Computed values

* cleavage of the Si–O bond in Si(OSiH3)2(CH3)-OSiH3, a molecular model of low-k organosilicate glass, by aqueous HF, associative attack at 1 molar etchant, with 3 more water molecules included explicitly: PBE0-D3(BJ)/SMD//B3LYP-D4 (remark: this method missed its lab check) ΔG‡(25 °C, largest rise from reactants or any earlier minimum) 74.7 kJ mol⁻¹, log10(k_Eyring/s⁻¹) per bond at 25 °C with 1 mol/L etchant -0.3
* wurtzite GaN (P63mc), P on N's site, charge +1, spin 1/2, about C1 symmetry, nucleus: Ga with 3 N at 1.91 to 1.93 Å and 1 P at 2.25 Å, 2.25 Å from the atom with the most spin: HSE06 hybrid DFT (remark: the isotropic part lacks core polarization) isotropic hf interaction constant a of ⁶⁹Ga -78.4 MHz, ⁶⁹Ga anisotropic hyperfine parameter b (A∥ = a + 2b) 12.9 MHz
* surface-hydroxylated m-ZrO2(-111) (4.5 OH_br/nm²), C atom (bonded to O and Mo; one of 6 alike) of intact adsorbed Mo(CO)6, at a coverage of 0.75/nm²: r2SCAN ΔSCF on r2SCAN+rVV10 geometries (remark: not checked against measurements; less sure, as electrons probably drifted into a level that the hole pulls down) core-level C 1s binding-energy shift (relative to C bonded to O and Mo in gaseous hexacarbonylmolybdenum) -0.61 eV, final-state (screening) part of the C 1s shift (relative to C bonded to O and Mo in gaseous hexacarbonylmolybdenum) -0.91 eV
* monoclinic (P21/c) ZrO2 with Bi on 18.8% of the cation sites and compensating vacancies on 4.69% of the O sites, stress-free, one quasi-random Zr26Bi6O61 cell: r2SCAN meta-GGA (remark: not checked against measurements; a more distorted form of the stress-free polar phase is lower) relative energy with respect to the ferroelectric Pca2_1 phase 3.7 meV per formula unit
* 2×1 reconstruction of the clean Si(001) surface, reaction PH3(g) → PH2* + H* (dissociative adsorption) at neighbouring atoms of two dimers in one row (bare Si and bare Si), in-plane supercell area 2.36 nm²: RPBE//r2SCAN+rVV10 (remark: not checked against measurements) precursor-state adsorption energy before reaction (negative = bound) -0.71 eV
* a-Al2O3/a-InGaZnO4 stack, model's 2 O atoms bonded to two Zn and one Ga in the amorphous InGaZnO4 in a stack: PBEsol on HSE06 geometries (remark: atoms' shifts narrowly missed their lab check; one small model of the interface) site-averaged O 1s XPS binding energy shift from the mean peak position inside the amorphous InGaZnO4 (initial-state approximation) -0.26 eV, minimum O 1s binding-energy shift in the initial-state approximation, referenced to the mean line inside the amorphous InGaZnO4 layer -0.56 eV, highest O 1s core-level BE shift excluding final-state effects, referenced to the mean line inside the amorphous InGaZnO4 0.04 eV
* silanol-terminated SiO2 (α-cristobalite, (101) face) with 4.9 single ≡Si–OH sites per nm², C atom (in C7H13HfN2; bonded to H, 2 C and Hf; one of 5 alike) of the adsorbed product of the step O-Hf(C5H5)(NMe2)2* + NH3 → O-Hf(C5H5)(NH2)(NMe2)* + HNMe2 (earlier: HfCp(NMe2)3 binds at O-H and loses NMe2 as HNMe2), at a coverage of 0.61/nm²: PBEsol ΔSCF on r2SCAN+rVV10 geometries (remark: its lab check passed, but had no case like this; the product may have lower forms) C 1s binding energy (referenced to the vacuum level of the adsorbate-free surface, calibrated to one measured line) 290.57 eV
* OH-terminated amorphous Al2O3 (7.2 OH nm⁻²), bis(ethylbenzene)molybdenum adsorbed on a full inhibitor layer of butylphosphonic acid (bound by BuPO3H2 + OH* → PC4H10O3* + H2O; 5.4 per nm²), in-plane cell area 1.11 nm²: optB88-vdW//r2SCAN+rVV10 (remark: not checked against measurements; crowded by its periodic images; one patch of a glass that a learned potential made; the reference layer relaxed to a lower form; the slab has a lower form) energy of molecular adsorption, with negative values meaning bound -1.10 eV